crystal & symmetry & functional & spectral width of the hyperbolic regime [eV] & mean interband ε″ (800–2500 nm) \\
\hline
Ca3Zn2In3 & #63 & r²SCAN & 0.00 & 30 \\
Ti2TaNb & Cmcm & r²SCAN & 0.00 & 35 \\
Zr4PN2S & #187 & r²SCAN & 0.00 & 22 \\
Y4NiPd3 & #25 & r²SCAN & 0.00 & 26 \\
Cu12ZnGe3 & #123 & r²SCAN & 0.00 & 42 \\
MgIn6Sn5 & #65 & r²SCAN & 0.00 & 81 \\
Y4Ge5Si2 & P2/m & r²SCAN & 0.00 & 48 \\
La2Zn5In3 & Ibam & r²SCAN & 0.00 & 27 \\